Computed values

At the r²SCAN + spin-orbit coupling level, electrons in LiTaO3 (P213) shows a thermoelectric power at 600 K and a carrier density of 1e+18 cm⁻³ of -790 μV K⁻¹, a thermoelectric power at 600 K and a carrier density of 1e+19 cm⁻³ of -591 μV K⁻¹, a thermoelectric power at 600 K and a carrier density of 1e+20 cm⁻³ of -394 μV K⁻¹ and a thermoelectric power at 600 K and a carrier density of 1e+21 cm⁻³ of -201 μV K⁻¹.